Calculated properties

Al4NPAs2 (I-42m); mBEEF; calculated band gap 1.15 eV
intermetallic TiAgIn(11-20) surface (P6_3/mmc), 7.0 Å thin film; r2SCAN+D3(BJ); calculated band gap 0.00 eV
Ti2TaZn6 (P6/mmm), (10-10) surface, 12.6 Å film; HSE06; calculated band gap 0.00 eV
intermetallic Mg4Y3Cu2(0 0 1) surface (C2/m), 7.6 Å thin film; r2SCAN; calculated band gap 0.00 eV
intermetallic AuZn5(0 1 0) surface (P2_1/m), 4.0 Å thin film; HSE12s; calculated band gap 0.00 eV
intermetallic Au5CuSn6 (P-31m); LDA; calculated band gap 0.00 eV
intermetallic Ba2Ag2Sn(0 1 0) surface (C2/c), 12.6 Å thin film; r2SCAN; calculated band gap 0.00 eV
intermetallic LaScIn(1 0 0) surface (P4/nmm), 9.4 Å thin film; r2SCAN+SOC; calculated band gap 0.00 eV